First-principles data

SevenNet-0 (machine-learned potential) predicts that monoclinic AgAuBa<sub>2</sub>Sb<sub>2</sub> (space group Pc) (ε_[100] = -0.5%, uniaxial) has a lowest ω<sub>opt</sub>(Γ) (< 0 if imaginary) of 29.30 cm-1.

DFT (PBEsol) predicts that orthorhombic LaSi<sub>2</sub>Y (space group Pmc2<sub>1</sub>) (remark: without LO-TO splitting) has a highest phonon wavenumber at q = 0 (without LO–TO splitting) of 336 cm-1.

DFT (PBEsol) predicts that tetragonal AsGeV (space group I4mm) has an electronic DOS in a window of about ±0.2 eV centered on the Fermi energy of 0.566 states/eV per atom and a ⟨v<sub>F</sub>⟩ of 3.529 10⁵ m/s.

PET-MAD-S 1.6 (machine-learned potential) predicts that monoclinic Br<sub>3</sub>Cl<sub>2</sub>In<sub>3</sub>Tl<sub>2</sub> (space group Cm) has a VRH shear modulus G of 4.93 GPa, a Hill-averaged Young's modulus of 13.65 GPa, a highest zone-center phonon frequency of the computed cell of 125.4 cm-1, a polycrystalline Poisson's ratio ν (Hill average) of 0.384, a longitudinal acoustic velocity (polycrystalline average) of 2.271 km/s and a transverse sound velocity v<sub>t</sub> of the polycrystalline aggregate of 0.986 km/s.

DFT (PBEsol) predicts that hexagonal AgAl<sub>4</sub> (space group P-6m2) has a computed bandgap of 0.00 eV.

DFT-LDA gives orthorhombic AgNaRb<sub>2</sub>S<sub>4</sub>Ti (space group C222) a ΔH<sub>f</sub> of -1.23 eV per atom.

WC gives monoclinic ordered Cd<sub>0.5</sub>Hg<sub>0.25</sub>Zn<sub>0.25</sub>S (space group Cm) a conduction-band effective mass of 0.10 mₑ.

GFN1-xTB (tight binding) gives rhombohedral ordered Ge<sub>0.75</sub>Si<sub>0.25</sub> (space group R3m) a computed minimum direct band gap of 0.534 eV.

LAK gives Ga2NAs (space group P3m1) (+1.5% biaxial strain in the (11-20) plane) a computed bandgap of 0.00 eV.

PBEsol+DMFT predicts that monoclinic Au<sub>2</sub>CrInO<sub>4</sub> (space group C2/m) (remark: not the ground state) has a largest screened d-shell local moment in the paramagnetic phase of 2.951 Bohr magnetons and a largest instantaneous d-shell magnetic moment of 3.083 Bohr magnetons.

mBEEF predicts that rhombohedral La<sub>2</sub>MnNiO<sub>6</sub> (space group R-3) has a ΔH<sub>f</sub> of -2.86 eV per atom.

PET-OMat-S+D3(BJ) (machine-learned potential) gives trigonal CaLi<sub>2</sub>O<sub>2</sub> (space group P-3m1) a volume of 10.3 Å³ per atom.

PET-OMat-S (machine-learned potential) gives tetragonal Ir<sub>2</sub>NbTiY (space group I-4m2) a second-order elastic constant C<sub>44</sub> of 36.98 GPa, a polycrystalline Poisson's ratio ν (Hill average) of 0.373, a longitudinal acoustic velocity (polycrystalline average) of 4.535 km/s, a transverse sound velocity v<sub>t</sub> of the polycrystalline aggregate of 2.041 km/s and a θ<sub>D</sub> from the mean sound velocity of 252.1 K.

DFT-LDA predicts that hexagonal Al<sub>3</sub>Ir<sub>2</sub>Y (space group P6/mmm) has a volume of 16.5 Å³ per atom.

PET-OMat-S (machine-learned potential) predicts that orthorhombic Al<sub>3</sub>Ni<sub>2</sub> (space group Immm) has a lowest ω<sub>opt</sub>(Γ) (< 0 if imaginary) of 95.17 cm-1.

r2SCAN meta-GGA gives tetragonal BNi (space group I4<sub>1</sub>/amd) a density ρ of 7.296 g/cm³, a nearest-neighbor distance averaged over all atoms of 1.932 Å, a lattice parameter a of 2.938 Å, a unit-cell edge length c of 14.66 Å and a shortest distance between nickel and a neighbouring atom of 2.082 Å. In the lab, BNi (CrB type, Cmcm) shows a density of 7.13 g/cm³.